DFT results

| Formula | Case | Theory | Remark | Result |
|---|---|---|---|---|
| O dangling bond (backed by one Si) with added H near the interface of amorphous SiO2 on monolayer MoS2 | a-SiO2 side of interface 1, d = 1.5 Å | HSE06+D3(BJ) | one site in one model | net spin moment (charge state 0) 0.00 μB |
| a regular As-As bond with added 2 H near the interface of Al2O3 on As-terminated In0.5Ga0.5As(001) | 1.2 Å into the In0.5Ga0.5As from interface 2, the lower As-terminated (001) face of In0.5Ga0.5As against Al2O3 | HSE06 | one site in one model | net spin moment (charge state +1) 1 μB; largest Hirshfeld spin of one atom, on As (charge state +1) 0.69 μB |
| gallium substituting for silicon near the interface of amorphous SiO2 on amorphous InGaZnO4 | 1.8 Å from interface 2 in a-SiO2, coordinated by 4 O | HSE06 | one site in one model | net spin moment (charge state 0) 1 μB; length of the Ga atom's shortest bond, to O (charge state 0) 1.750 Å; intrinsic atomic orbital (IAO) charge of the Ga atom (charge state 0) 1.21 e; largest Hirshfeld spin of one atom, on O (charge state 0) 0.69 μB |
| O interstitial near where Al2O3 meets the (0001) face of GaN | 3.2 Å into the GaN from interface 1, the Ga face, (0001), of GaN against Al2O3, bonded to 4 Ga at charge +2, bonded to 2 Ga + 1 N at charge 0 | HSE06 | one site in one model; the defect moves or rebonds away from this site | net spin moment (charge state +2) 2 μB; length of the O atom's shortest bond, to Ga (charge state +2) 1.968 Å; intrinsic atomic orbital (IAO) charge of the O atom (charge state +2) -0.70 e; largest Hirshfeld spin of one atom, on N (charge state +2) 0.76 μB |
| an N vacancy with added H near the interface of Al2SiO5 on GaN(0001) | 0.8 Å into the GaN from interface 2, the N face, (000-1), of GaN against Al2SiO5 | HSE06 | one site in one model | net spin moment (charge state +1) 1 μB; length of the H atom's shortest bond, to Ga (charge state +1) 1.639 Å; intrinsic atomic orbital (IAO) charge of the H atom (charge state +1) -0.10 e; largest Hirshfeld spin of one atom, on Ga (charge state +1) 0.20 μB |
| an N vacancy near the interface of SiO2 on GaN(1-100) | 1.7 Å into the GaN from interface 1, at a site bonded to 4 Ga | HSE06 | one site in one model | net spin moment (charge state -2) 1 μB; shortest distance across the vacancy, Ga-Ga (charge state -2) 2.62 Å; largest Hirshfeld spin of one atom, on Ga (charge state -2) 0.27 μB |
| O vacancy with added 2 H near the interface of HfO2/SiO2 on Si(001) (model 2) | 0.0 Å deep in Si, interface 1, top SiO2/Si(001) interface | HSE06 | one site in one model | net spin moment (charge state +2) 0.00 μB |
| P on Si's site with added H near the interface of nitrided SiO2 on 4H-SiC(11-20) | 2.2 Å on the 4H-SiC side of interface 1 | HSE06 | one site in one model; its depth differs with its charge | net spin moment (charge state +1) 1 μB; largest Hirshfeld spin of one atom, on P (charge state +1) 0.41 μB |
| Ag on N's site in free-standing monolayer h-BN | - | HSE06 | such sites, shapes and spins missed their lab check | net spin moment (charge +2) 0.0 μB; distance from the Ag atom to its nearest neighbour, B (charge +2) 2.27 Å; Bader charge of the Ag atom (charge +2) 0.15 e; net spin moment (charge +1) 1 μB; distance from the Ag atom to its nearest neighbour, B (charge +1) 2.36 Å; Bader charge of the Ag atom (charge +1) -0.01 e |
| Ga dangling-bond site backed by three N and substituted with Si, near the interface of Si3N4 on the polar orientations of Al0.25Ga0.75N | 0.6 Å into Al0.25Ga0.75N from its metal-face (0001) plane, which forms interface 1 with Si3N4 | HSE06 | one site in one model | net spin moment (charge state 0) 0.00 μB; length of the Si atom's shortest bond, to N (charge state 0) 1.870 Å; intrinsic atomic orbital (IAO) charge of the Si atom (charge state 0) 0.77 e |
| a Si dangling bond (backed by two Si and one Ge) with added SH near the interface of HfO2/SiO2 on Si0.75Ge0.25(001) strained to Si | 0.5 Å into the Si0.75Ge0.25 from interface 1, the upper (001) face of Si0.75Ge0.25 against SiO2 | HSE06 | one site in one model; its depth differs with its charge | net spin moment (charge state 0) 0.00 μB |
| N_O near the Al2O3/Al0.25Ga0.75N(0001) interface | 0.7 Å from interface 1 into the amorphous Al2O3 layer, Ga-polar Al0.25Ga0.75N(0001) in contact with a-Al2O3, site with 2 Al, 1 Ga nearest neighbours | HSE06 | one site in one model | net spin moment (charge state -1) 0.00 μB; length of the N atom's shortest bond, to Al (charge state -1) 1.782 Å; intrinsic atomic orbital (IAO) charge of the N atom (charge state -1) -1.08 e |